First-principles data

Q: What does r²SCAN+rVV10 give for atomic Cl adsorbed on fluorinated α-Al2O3(1-102), with 8.2 terminal F and 8.2 bridging F per nm² (coverage 0.82 per nm²) (remark: the surface is metastable, as it has a lower form; a bond of the surface opens)?
A: The shortest bond from adsorbate Cl to surface Al is 2.31 Å.

Q: What does rev-vdW-DF2 give for atomic Cl/NiAl(110), clean surface (1.08/nm² coverage)?
A: The shortest bond from adsorbate Cl to surface Al is 2.31 Å.